DFT results

cobalt atom replacing iridium at the Σ3 [1-10](111) symmetric tilt grain boundary in IrAl of CsCl type, solute coverage of one atom per 0.62 nm² / r2SCAN (remark: not checked against measurements; the fracture surfaces are metastable) / Rice-Wang ΔW_sep per solute, most favorable free-surface site on either side of the fracture (< 0 embrittling): -0.47 eV / W_sep(segregated) − W_sep(clean), solute at the lowest-energy site on either fracture surface: -0.12 J m-2 / free surface segregation energy E_seg (bulk IrAl substitutional reference, solute in its lowest-energy site on either fracture surface, exothermic negative): -0.12 eV